Calculations on the reaction Ru(CH2CHCHCH2)* → Ru(CH2CHCHCH)* + H* on Ru(0001) precovered with 11.8 O per nm² (1.02 nm² cell) with optB88-vdW//rev-vdW-DF2 (remark: the same calculation in rev-vdW-DF2 missed its lab check on clean surfaces' barriers; the barrier may be too high, as the path starts above the reactants' lowest state; it binds differently on the clean surface) yield an ETS(covered) − ETS(clean), both relative to the gas phase of 1.70 eV.
Calculations on the reaction MoH2Cp2* → MoH2(Cp)* + (Cp)* on Mo(110) precovered with 1.1 (Cp) per nm² (1.75 nm² cell) with RPBE//rev-vdW-DF2 (remark: the barrier may be far too high, as the path may not begin at the reactant's lowest pose; the clean surface was searched harder than the layer; the clean surface's value is doubtful) yield an ETS(covered) − ETS(clean), both relative to the gas phase of 0.64 eV.